Computed values

| crystal | space group | case | theory | result |
|---|---|---|---|---|
| monoclinic ordered Ba0.5Sr0.5Sb2O6 | #10 | - | MACE-MPA-0 (machine-learned potential) | isotropic shear modulus μ (Hill approximation) 44.35 GPa; aggregate Young's modulus Y (VRH) 113.4 GPa; Poisson's ratio νH in the Hill approximation 0.278; polycrystalline P-wave velocity 5.220 km s⁻¹; polycrystalline transverse sound velocity 2.893 km s⁻¹; elastic-constant Debye temperature TD 382.9 K |
| trigonal Mo3Nb3Al2C4 | #164 | - | PET-MAD-S 1.6 (machine-learned potential) | V/N 13.0 Å^3/atom |
| orthorhombic RuCoH3 | #63 | on the lattice of ZrCoH3 | optB86b-vdW | net magnetization 0.46 μ_B/atom |
| orthorhombic Ta2VTiSi4 | #25 | - | WC | near-Fermi-level density of states (DOS, window half-width ≈ 0.2 eV) 0.471 states/eV per atom |
| rhombohedral ordered In0.5Ga0.5AlO3 | #146 | - | MACE-MPA-0+D3(BJ) (machine-learned potential) | V/N 9.9 Å^3/atom |
| tetragonal Pd5GaAs | #123 | -1% uniaxial strain along [110] | PBEsol | near-Fermi-level density of states (DOS, window half-width ≈ 0.2 eV) 0.123 states/eV per atom; strain energy 1.070 meV/atom; uniaxial stress (tension positive) -2.202 GPa |
| orthorhombic Pb3SnTi2O9 | #65 | - | SevenNet-l3i5+D3(BJ) (machine-learned potential) | frequency of the lowest Γ-point optical mode (negative values denote imaginary frequencies) -143.5 cm⁻¹ |
| rhombohedral BiScO3 | #160 | - | r²SCAN | calculated direct gap Eg,dir 3.831 eV |
| trigonal RhNi2Ag | #156 | - | PET-OMat-S (machine-learned potential) | elastic modulus C44 42.84 GPa; Poisson's ratio νH in the Hill approximation 0.340; polycrystalline P-wave velocity 4.895 km s⁻¹; polycrystalline transverse sound velocity 2.411 km s⁻¹; elastic-constant Debye temperature TD 338.5 K |
| monoclinic Mg6O5S | #10 | -2.25% uniaxial strain along [010], other dimensions held | HSE06@PBE | calculated band gap 3.05 eV |
| HgBiSeS2 | - | nanosheet | PBE | ionisation energy 5.02 eV |
| trigonal ZrSiGe2 | #156 | - | LDA | near-Fermi-level density of states (DOS, window half-width ≈ 0.2 eV) 0.492 states/eV per atom; ⟨vF⟩ 2.080 10⁵ m/s |